Calculated properties

Q: What does r2SCAN+rVV10 give for an inhibitor layer of butyltrihydroxysilane (bound by Si(nBu)(OH)3 → SiC4H11O3* + ½ H2) on pristine Ru(0001) (1.57 nm² cell) (remark: this method missed its lab check on layers' densities and losses)?
A: The differential adsorption reaction energy per molecule, 3.8 → 4.4 molecules/nm² (negative = exothermic) is -2.68 eV, the differential adsorption reaction energy per molecule, 4.4 → 5.1 molecules/nm² (negative = exothermic) is -1.19 eV and the differential adsorption reaction energy per molecule, 5.1 → 5.7 molecules/nm² (negative = exothermic) is -0.55 eV.

Task: estimate the r2SCAN+rVV10 result for the reaction MoCp2H2 → MoH(C5H5)2* + H* (MoCp2H2 = bis(cyclopentadienyl)dihydridomolybdenum) at a full inhibitor layer of (dimethylamino)trimethylsilane (bound by SiMe3(NMe2) → SiC5H14N* + ½ H2; 2.0 per nm²) on bare W(110) (1.48 nm² cell) (remark: not checked against measurements; the inhibitors move aside, over an unknown barrier).
Answer: energy of the adsorbed products relative to the separated reactants -1.04 eV